{"formula": "VAlO3", "sg": "P21/m", "xc": "DFT-PBEsol", "remark": "not the ground state", "Debye temperature from elastic constants [K]": 623.1}
{"formula": "Li2ZnGeSe4", "sg": "Pc", "case": "Mg substitutional on Li (site 1 of 2), 1 in 8", "xc": "DFT-HSE06", "theoretical largest Eg near the Fermi energy [eV]": 2.457, "theoretical E_LUMO − E_HOMO [eV]": 0.000, "observed": "undoped Li2ZnGeSe4 (monoclinic, Pc): band gap = 2.5 eV (approximate value)"}